First-principles data

| crystal | system | method | remark | minimum segregation energy over all sites, relative to a substitutional site in bulk Ru (negative if bound) [eV] |
|---|---|---|---|---|
| Ta at the (21-31) twin boundary in hcp Ru | solute coverage of one atom per 0.93 nm² | DFT (PBEsol) | the same calculation in r2SCAN missed its lab check | -0.64 |